Calculated properties

Crystal, Space group, Theory, Bulk modulus −V(∂P/∂V) [GPa]
NiPtNbO₆, P4₂nm, r2SCAN+U, 197
CeAu₃Al₇, R3̄c, DFT-r2SCAN, 107
LaScZn₂, P4/mmm, DFT-r2SCAN, 61.3
CaAl₂TeO₆, C2/c, DFT-r2SCAN, 55.0
CuPt-ordered GaAs₀.₅P₀.₅, -, DFT-r2SCAN, 79.6
Ba₄YMg₅, P4/mmm, DFT-r2SCAN, 20.0
Cs₂KInSb₂, Ibam, r2SCAN+rVV10, 15.2
Ba₃Y₂F₁₂, P4/mbm, DFT-r2SCAN, 60.4
Ag2HgSiTe3Se, Cm, r2SCAN+rVV10, 38.1
Nd₃Si₂S₈I, C2/c, DFT-r2SCAN, 52.2
Mg₃ZrPt₄, P4/mmm, DFT-r2SCAN, 136
La₃Mg₂In, P4/mmm, DFT-r2SCAN, 35.0
Y₅Pb₃, P6₃/mcm, DFT-r2SCAN, 61.4
ordered MgSn₀.₅Ge₀.₅P₂, I4̄, DFT-r2SCAN, 66.9
Ca4Ti3SnSi4O20, P-1, DFT-r2SCAN, 126
Ca2InN2, C2/m, DFT-r2SCAN, 71.3
Y₂CoIrB₂N₂, P4̄m2, DFT-r2SCAN, 214
La₁₀Ga₃Ge₃, P6̄2m, DFT-r2SCAN, 45.4
Ag₂HgSnTe₃S, Cm, r2SCAN+rVV10, 39.8
CaBi₂O₆, P4₂/mnm, DFT-r2SCAN, 129
AgIn₂AsSe₂, I4̄m2, r2SCAN+rVV10, 55.8
C20H28CoNa2O26, P-1, r2SCAN+U+rVV10, 18.8
MgZr5Ru4, P4/mmm, DFT-r2SCAN, 125
BaGaON, Pca2₁, DFT-r2SCAN, 92.3